1. pair of Ga₂Se₃ monolayers isostructural with α-In₂Se₃ and stacked fourfold side to fourfold side as AcBbA (lower) and BcCaB (upper), sites lettered from the bottom, anions in capitals: rev-vdW-DF2 (remark: not checked against measurements) out-of-plane potential difference (top minus bottom, in vacuum) -25.0 mV, rigid-layer shear mode frequency 12.2 1/cm, out-of-plane rigid-layer mode frequency 22.4 1/cm, ΔV (electrostatic potential averaged over atomic sites, top layer − bottom layer) -26.0 mV
2. 4-layer MoS₂ with AbA BcB AbA BaB stacking, sites lettered from the bottom, anions in capitals: HSE06-D3(BJ) on r²SCAN+rVV10 geometries (remark: not checked against measurements) out-of-plane potential difference (top minus bottom, in vacuum) 0.8 mV, 2D polarization P_z (+z upward, normal to the layers) 0.007 pC/m